## an adlayer of CO on Al-terminated θ-CuAl2(001), 1.46 nm² cell
rev-vdW-DF2 results
remark: the surface itself rearranges; at best metastable in rev-vdW-DF2
work function at a coverage of 11.6 per nm²: 4.14 eV